First-principles data

BaSrPt2Te2 (Imm2)
functional: r2SCAN meta-GGA
Debye temperature from elastic constants: 191.9 K

Sc8Te (P-62m), (10-10) surface, 14.5 Å film
functional: GGA-PBEsol
density of states within about 0.2 eV of the Fermi energy: 1.457 states/eV per atom